Simulation summary

## clean In0.5Ga0.5As(110) slab, surface Ga atom (bonded to 3 As, and to S of the adsorbate; 0.6 Å below the adsorbate-free surface's top heavy atom) beside intact adsorbed H2S, 0.69 nm⁻² coverage
r2SCAN on r2SCAN+rVV10 geometries results
remark: the alloy is an ordered stand-in
ground-state Bader charge of Ga: 0.74 e
Bader atomic charge q(Ga) in the core-hole final state, hole charge counted: 0.67 e

## CH3O on Mo(321) in the presence of preadsorbed Cp (2.4 × 10¹⁴ cm⁻²), slab area 1.67 × 10⁻¹⁴ cm² per cell
rev-vdW-DF2 results
remark: this method missed its lab check on clean surfaces; the layer has a lower arrangement that the search missed
formation energy (gas-phase references: CH4, H2O, H2): -0.45 eV

## HBr-dosed m-WO3(001), initially clean, at an uptake of 3.7 HBr nm⁻², periodic surface cell, 1.08 nm² in area
r2SCAN+rVV10 results
ΔE_vac vs. the unmodified surface (referenced to the potential deep in the slab): 0.46 eV

## Co at the Σ9 (221)[1-10] symmetric tilt grain boundary in fcc Rh, 1.15 solute atoms per nm²
DFT (PBEsol) results
remark: the same calculation in r2SCAN missed its lab check
energy change on moving the solute from its most stable bulk Rh site to the most stable segregation site (negative if bound): -0.17 eV

## monoclinic hafnium dioxide, defect pair of Hf-site Al and Hf-site Ti, charge 0, spin 1/2, about C1 symmetry, nucleus: Hf with 7 O at 2.02 to 2.26 Å, 2.26 Å from the atom with the most spin
r2SCAN on HSE06 geometries results
remark: a lower, rearranged state exists
Voronoi spin population of the atom: -0.011 electrons

## initially bare rutile TiO2(110), after replacing 2.6 O per nm² by S, reaction O(surface) + 1/2 S2(g) → S(surface) + 1/2 O2(g), periodic surface cell, 1.15 nm² in area
RPBE//r2SCAN+rVV10 results
remark: not checked against measurements; sensitive to the slab's thickness
mean ΔE_rxn from zero up to this coverage: 2.43 eV

## clean Co(0001) surface, Cl atom (in ClHSi; bonded to Si) of reacted SiH3Cl (split into ClH2Si (on Co) and H (on Co)), 1.19 nm⁻² coverage
RPBE ΔSCF on r2SCAN+rVV10 geometries results
remark: not checked against measurements; other products may be lower
Cl 2p3/2 binding energy shift relative to Cl bonded to Si in gas-phase SiH3Cl (work function of the adsorbate-free surface added): -2.01 eV

## Si(100)-2×1 surface saturated with H–Si–Si–OH dimers, all oriented the same way within a row, S atom (in O2S; bonded to 2 O) of reacted SO2 (inserted into a surface Si-Si bond), 0.85 nm⁻² coverage
r2SCAN+rVV10 results
remark: the surface is metastable, as it has a lower form; other products may be lower
shortest S–O bond length: 1.62 angstrom
d_max(S–O): 1.64 angstrom
Δz above the uppermost heavy atom of the adsorbate-free surface: 0.3 angstrom

## amorphous In-Zn-O with In:Zn = 1:1, O atom (bonded to 3 Zn at 1.91 to 1.95 Å), defect-free quenched configuration #5
LAK on r2SCAN geometries results
remark: such values missed their lab check; a learned potential made the glass
C_Q(¹⁷O): -3.65 MHz

## H2O2 adsorbed on bare Pt(111), coverage 0.94 per nm², intact
r2SCAN+rVV10 results
remark: at best metastable, as a reacted form is lower in r2SCAN+rVV10
Bader charge on the adsorbate (net, positive for electron loss): 0.05 e
ΔΦ_ads: -0.07 eV

## InSb (space group F-43m) doped with 4.5×10²⁰ cm⁻³ B occupying 3.12% of the In sublattice, periodically arranged neutral impurities, cell dimensions from r2SCAN+rVV10 for the undoped crystal, no spin-orbit interaction
DFT (r2SCAN) results
remark: not checked against measurements; the doped cell's gap is inverted; the doped cell is a semimetal
ΔE of the lowest split CBM level (doped minus undoped): -0.161 eV
Bloch spectral weight of the lowest-lying level of the split CB edge: 89 %
energy shift on doping of the second-lowest component of the split conduction band minimum: 0.556 eV
Bloch spectral weight of the next-to-lowest level of the split CB edge: 8 %

## the gas-phase abstraction Co(acac)2 + Cl → Co(CH3C(O)CHC(CH2)O)(acac) + HCl, acac: acetylacetonate
transition-state theory with Eckart tunneling on PW6B95-D3(BJ)//ωB97X-D3(BJ) results
remark: not checked against measurements
log10 k at 100 °C (high-pressure limit, k in cm³ molecule⁻¹ s⁻¹): -9.4
log10 k at 200 °C (high-pressure limit, k in cm³ molecule⁻¹ s⁻¹): -9.5
log10 k at 300 °C (high-pressure limit, k in cm³ molecule⁻¹ s⁻¹): -9.7
log10 k at 400 °C (high-pressure limit, k in cm³ molecule⁻¹ s⁻¹): -9.8